r2SCAN + Boltzmann transport with electron-phonon scattering run on Li2CdPb in Fm-3m (remark: this method missed its lab check on Hall coefficients for a constant mean free path; may not be converged) finished: low-field ordinary Hall constant at 295 K (positive if hole-like) = 0.092 ×10⁻¹⁰ m³/C, 295 K carrier Hall mobility (phonon scattering only) = 0.49 cm² V⁻¹ s⁻¹
PBEsol + Boltzmann transport with a constant relaxation time run on mitrofanovite Pt3Te4 in R-3m, r2SCAN structure (remark: the same calculation in r2SCAN missed its lab check on Hall coefficients for a constant mean free path; without dispersion, so weakly bound layers or chains may lie too far apart; so anisotropic that a polycrystal's value can lie far from the mean) finished: normal Hall coefficient at 295 K (low field along a, negative for n-type conduction) = 3.08 ×10⁻¹⁰ m³/C, ordinary Hall coefficient R0 in the low-field limit (T = 295 K, H ∥ c, negative for electrons) = 4.96 ×10⁻¹⁰ m³/C, direction-averaged ordinary low-field Hall coefficient RH at 295 K (negative for electrons) = 3.71 ×10⁻¹⁰ m³/C
LAK + Boltzmann transport with a constant mean free path run on orthorhombic Lu3BC3 in Cmcm, no. 63, r²SCAN geometry, a < b < c setting (remark: the same calculation in r2SCAN missed its lab check) finished: normal Hall coefficient at 295 K (low field along a, negative for n-type conduction) = -29.6 ×10⁻¹⁰ m³/C, ordinary RH (B ∥ b, B → 0, 295 K) = -26.0 ×10⁻¹⁰ m³/C, ordinary Hall coefficient R0 in the low-field limit (T = 295 K, H ∥ c, negative for electrons) = 40.5 ×10⁻¹⁰ m³/C, direction-averaged ordinary low-field Hall coefficient RH at 295 K (negative for electrons) = -5.06 ×10⁻¹⁰ m³/C
PBEsol + Boltzmann transport with a constant mean free path run on La3Sn5 in Cmcm, r2SCAN structure, axes b < a < c (remark: the same calculation in r2SCAN missed its lab check) finished: normal Hall coefficient at 295 K (low field along a, negative for n-type conduction) = -5.84 ×10⁻¹⁰ m³/C, ordinary RH (B ∥ b, B → 0, 295 K) = -9.07 ×10⁻¹⁰ m³/C, ordinary Hall coefficient R0 in the low-field limit (T = 295 K, H ∥ c, negative for electrons) = -1.06 ×10⁻¹⁰ m³/C, direction-averaged ordinary low-field Hall coefficient RH at 295 K (negative for electrons) = -5.32 ×10⁻¹⁰ m³/C
RPBE + Boltzmann transport with electron-phonon scattering run on Cs in P63/mmc (remark: the same calculation in r2SCAN missed its lab check on Hall coefficients for a constant mean free path) finished: normal Hall coefficient at 295 K (low field along a, negative for n-type conduction) = -8.17 ×10⁻¹⁰ m³/C, ordinary Hall coefficient R0 in the low-field limit (T = 295 K, H ∥ c, negative for electrons) = -7.06 ×10⁻¹⁰ m³/C, direction-averaged ordinary low-field Hall coefficient RH at 295 K (negative for electrons) = -7.80 ×10⁻¹⁰ m³/C, Hall mobility μH limited by electron-phonon scattering (T = 295 K, from orientationally averaged quantities) = 30 cm² V⁻¹ s⁻¹
LAK + Boltzmann transport with a constant mean free path run on ZrCl in R-3m, r2SCAN structure (remark: the same calculation in r2SCAN missed its lab check; without dispersion, so weakly bound layers or chains may lie too far apart; the lattice has imaginary phonons at 295 K in one or more functionals; the mean Hall coefficient's sign depends on the scattering that is assumed; so anisotropic that a polycrystal's value can lie far from the mean; numerically unsure, as it hardly conducts in one direction) finished: normal Hall coefficient at 295 K (low field along a, negative for n-type conduction) = -205 ×10⁻¹⁰ m³/C, ordinary Hall coefficient R0 in the low-field limit (T = 295 K, H ∥ c, negative for electrons) = -24.1 ×10⁻¹⁰ m³/C, direction-averaged ordinary low-field Hall coefficient RH at 295 K (negative for electrons) = -145 ×10⁻¹⁰ m³/C
r2SCAN + Boltzmann transport with a constant mean free path run on orthorhombic Cu2BaP4 in Fddd, no. 70, r²SCAN geometry, a < b < c setting (remark: this method missed its lab check; the bands' parts of the mean Hall coefficient nearly cancel, so unequal scattering could change even its sign) finished: normal Hall coefficient at 295 K (low field along a, negative for n-type conduction) = -7.93 ×10⁻¹⁰ m³/C, ordinary RH (B ∥ b, B → 0, 295 K) = 7.18 ×10⁻¹⁰ m³/C, ordinary Hall coefficient R0 in the low-field limit (T = 295 K, H ∥ c, negative for electrons) = 5.30 ×10⁻¹⁰ m³/C, direction-averaged ordinary low-field Hall coefficient RH at 295 K (negative for electrons) = 1.52 ×10⁻¹⁰ m³/C
PBEsol + Boltzmann transport with a constant mean free path run on tetragonal GaPd5As in P4/mmm, no. 123, at the r2SCAN equilibrium geometry (remark: the same calculation in r2SCAN missed its lab check) finished: normal Hall coefficient at 295 K (low field along a, negative for n-type conduction) = 0.597 ×10⁻¹⁰ m³/C, ordinary Hall coefficient R0 in the low-field limit (T = 295 K, H ∥ c, negative for electrons) = -0.722 ×10⁻¹⁰ m³/C, direction-averaged ordinary low-field Hall coefficient RH at 295 K (negative for electrons) = 0.157 ×10⁻¹⁰ m³/C
r2SCAN + Boltzmann transport with a constant relaxation time run on TaNiP in Pnma, r2SCAN structure, axes b < a < c (remark: this method missed its lab check on Hall coefficients for a constant mean free path) finished: normal Hall coefficient at 295 K (low field along a, negative for n-type conduction) = 7.23 ×10⁻¹⁰ m³/C, ordinary RH (B ∥ b, B → 0, 295 K) = 28.4 ×10⁻¹⁰ m³/C, ordinary Hall coefficient R0 in the low-field limit (T = 295 K, H ∥ c, negative for electrons) = -18.1 ×10⁻¹⁰ m³/C, direction-averaged ordinary low-field Hall coefficient RH at 295 K (negative for electrons) = 5.84 ×10⁻¹⁰ m³/C
r2SCAN + Boltzmann transport with a constant relaxation time run on hexagonal PbZnBa in P63/mmc, no. 194, at the r2SCAN equilibrium geometry (remark: this method missed its lab check on Hall coefficients for a constant mean free path; a component's sign depends on the scattering that is assumed; so anisotropic that a polycrystal's value can lie far from the mean) finished: normal Hall coefficient at 295 K (low field along a, negative for n-type conduction) = 11.6 ×10⁻¹⁰ m³/C, ordinary Hall coefficient R0 in the low-field limit (T = 295 K, H ∥ c, negative for electrons) = -317 ×10⁻¹⁰ m³/C, direction-averaged ordinary low-field Hall coefficient RH at 295 K (negative for electrons) = -98.0 ×10⁻¹⁰ m³/C
PBEsol + Boltzmann transport with a constant relaxation time run on rock-salt LuTe, at the r2SCAN equilibrium geometry (remark: the same calculation in r2SCAN missed its lab check on Hall coefficients for a constant mean free path; without dispersion, so weakly bound layers or chains may lie too far apart; the lattice has imaginary phonons at 295 K in one or more functionals) finished: low-field ordinary Hall constant at 295 K (positive if hole-like) = -2.27 ×10⁻¹⁰ m³/C
r2SCAN + spin-orbit coupling + Boltzmann transport with a constant mean free path run on hexagonal Au3Sr7 in P63mc, no. 186, at the r2SCAN equilibrium geometry (remark: the same calculation in r2SCAN missed its lab check) finished: normal Hall coefficient at 295 K (low field along a, negative for n-type conduction) = -5.19 ×10⁻¹⁰ m³/C, ordinary Hall coefficient R0 in the low-field limit (T = 295 K, H ∥ c, negative for electrons) = 18.1 ×10⁻¹⁰ m³/C, direction-averaged ordinary low-field Hall coefficient RH at 295 K (negative for electrons) = 2.56 ×10⁻¹⁰ m³/C
PBEsol + Boltzmann transport with a constant relaxation time run on tetragonal In3MgSr in I-4m2, no. 119, at the r2SCAN equilibrium geometry (remark: the same calculation in r2SCAN missed its lab check on Hall coefficients for a constant mean free path; so anisotropic that a polycrystal's value can lie far from the mean) finished: normal Hall coefficient at 295 K (low field along a, negative for n-type conduction) = 1.54 ×10⁻¹⁰ m³/C, ordinary Hall coefficient R0 in the low-field limit (T = 295 K, H ∥ c, negative for electrons) = -1.24 ×10⁻¹⁰ m³/C, direction-averaged ordinary low-field Hall coefficient RH at 295 K (negative for electrons) = 0.616 ×10⁻¹⁰ m³/C
PBEsol + Boltzmann transport with a constant relaxation time run on MgZn2-type Cd2Ca, at the r2SCAN equilibrium geometry (remark: the same calculation in r2SCAN missed its lab check on Hall coefficients for a constant mean free path) finished: normal Hall coefficient at 295 K (low field along a, negative for n-type conduction) = 5.02 ×10⁻¹⁰ m³/C, ordinary Hall coefficient R0 in the low-field limit (T = 295 K, H ∥ c, negative for electrons) = 2.33 ×10⁻¹⁰ m³/C, direction-averaged ordinary low-field Hall coefficient RH at 295 K (negative for electrons) = 4.13 ×10⁻¹⁰ m³/C
r2SCAN + spin-orbit coupling + Boltzmann transport with a constant mean free path run on Lu4Ni13C4 in Cmmm, r2SCAN structure, axes c < a < b (remark: the same calculation in r2SCAN missed its lab check; a component's sign depends on the scattering that is assumed) finished: normal Hall coefficient at 295 K (low field along a, negative for n-type conduction) = -0.802 ×10⁻¹⁰ m³/C, ordinary RH (B ∥ b, B → 0, 295 K) = 4.31 ×10⁻¹⁰ m³/C, ordinary Hall coefficient R0 in the low-field limit (T = 295 K, H ∥ c, negative for electrons) = 0.154 ×10⁻¹⁰ m³/C, direction-averaged ordinary low-field Hall coefficient RH at 295 K (negative for electrons) = 1.22 ×10⁻¹⁰ m³/C
LAK + Boltzmann transport with a constant relaxation time run on orthorhombic Rh5Zr3 in Cmcm, no. 63, r2SCAN-optimized geometry with lattice parameters b < c < a (remark: the same calculation in r2SCAN missed its lab check on Hall coefficients for a constant mean free path; a component's sign depends on the scattering that is assumed) finished: normal Hall coefficient at 295 K (low field along a, negative for n-type conduction) = 3.62 ×10⁻¹⁰ m³/C, ordinary RH (B ∥ b, B → 0, 295 K) = 1.64 ×10⁻¹⁰ m³/C, ordinary Hall coefficient R0 in the low-field limit (T = 295 K, H ∥ c, negative for electrons) = 3.26 ×10⁻¹⁰ m³/C, direction-averaged ordinary low-field Hall coefficient RH at 295 K (negative for electrons) = 2.84 ×10⁻¹⁰ m³/C
r2SCAN + spin-orbit coupling + Boltzmann transport with a constant relaxation time run on tetragonal Pd2YSi2 in I4/mmm, no. 139, at the r2SCAN equilibrium geometry (remark: the same calculation in r2SCAN missed its lab check on Hall coefficients for a constant mean free path) finished: normal Hall coefficient at 295 K (low field along a, negative for n-type conduction) = 1.07 ×10⁻¹⁰ m³/C, ordinary Hall coefficient R0 in the low-field limit (T = 295 K, H ∥ c, negative for electrons) = -1.19 ×10⁻¹⁰ m³/C, direction-averaged ordinary low-field Hall coefficient RH at 295 K (negative for electrons) = 0.316 ×10⁻¹⁰ m³/C
HSE06 + Boltzmann transport with a constant mean free path run on YPtAl in Pnma, r2SCAN structure, axes b < a < c (remark: the same calculation in r2SCAN missed its lab check; the mean Hall coefficient's sign depends on the scattering that is assumed) finished: normal Hall coefficient at 295 K (low field along a, negative for n-type conduction) = -1.90 ×10⁻¹⁰ m³/C, ordinary RH (B ∥ b, B → 0, 295 K) = -3.92 ×10⁻¹⁰ m³/C, ordinary Hall coefficient R0 in the low-field limit (T = 295 K, H ∥ c, negative for electrons) = 3.14 ×10⁻¹⁰ m³/C, direction-averaged ordinary low-field Hall coefficient RH at 295 K (negative for electrons) = -0.892 ×10⁻¹⁰ m³/C
r2SCAN + Boltzmann transport with a constant mean free path run on cubic Ag2LiGe in Fm-3m, no. 225, at the r2SCAN equilibrium geometry (remark: this method missed its lab check) finished: low-field ordinary Hall constant at 295 K (positive if hole-like) = 2.08 ×10⁻¹⁰ m³/C
HSE06 + Boltzmann transport with a constant relaxation time run on hexagonal Bi2GaLa in P6/mmm, no. 191, at the r2SCAN equilibrium geometry (remark: the same calculation in r2SCAN missed its lab check on Hall coefficients for a constant mean free path; without dispersion, so weakly bound layers or chains may lie too far apart; a component's sign depends on the scattering that is assumed; so anisotropic that a polycrystal's value can lie far from the mean) finished: normal Hall coefficient at 295 K (low field along a, negative for n-type conduction) = -6.72 ×10⁻¹⁰ m³/C, ordinary Hall coefficient R0 in the low-field limit (T = 295 K, H ∥ c, negative for electrons) = 21.9 ×10⁻¹⁰ m³/C, direction-averaged ordinary low-field Hall coefficient RH at 295 K (negative for electrons) = 2.82 ×10⁻¹⁰ m³/C
r2SCAN + spin-orbit coupling + Boltzmann transport with a constant relaxation time run on monoclinic Mo3Al8 in C2/m, no. 12, crystal structure from r2SCAN, cell edges b, a, c in order of increasing length (remark: the same calculation in r2SCAN missed its lab check on Hall coefficients for a constant mean free path; its Fermi surface is small, so slight doping could change this greatly; it has a gap, or nearly one, in some functional, so may be no metal; a component's sign depends on the scattering that is assumed) finished: direction-averaged ordinary low-field Hall coefficient RH at 295 K (negative for electrons) = -710 ×10⁻¹⁰ m³/C
LAK + Boltzmann transport with a constant mean free path run on CaCu5-type Cu5Sr, at the r2SCAN equilibrium geometry (remark: the same calculation in r2SCAN missed its lab check; a component's sign depends on the scattering that is assumed) finished: normal Hall coefficient at 295 K (low field along a, negative for n-type conduction) = -0.336 ×10⁻¹⁰ m³/C, ordinary Hall coefficient R0 in the low-field limit (T = 295 K, H ∥ c, negative for electrons) = -2.83 ×10⁻¹⁰ m³/C, direction-averaged ordinary low-field Hall coefficient RH at 295 K (negative for electrons) = -1.17 ×10⁻¹⁰ m³/C
PBEsol + Boltzmann transport with a constant relaxation time run on cubic TlMg2Li in Fm-3m, no. 225, at the r2SCAN equilibrium geometry (remark: the same calculation in r2SCAN missed its lab check on Hall coefficients for a constant mean free path; the lattice has imaginary phonons at 295 K in one or more functionals) finished: low-field ordinary Hall constant at 295 K (positive if hole-like) = 5.27 ×10⁻¹⁰ m³/C
PBEsol + Boltzmann transport with a constant relaxation time run on PdIn in Pm-3m, r2SCAN structure (remark: the same calculation in r2SCAN missed its lab check on Hall coefficients for a constant mean free path) finished: low-field ordinary Hall constant at 295 K (positive if hole-like) = 0.439 ×10⁻¹⁰ m³/C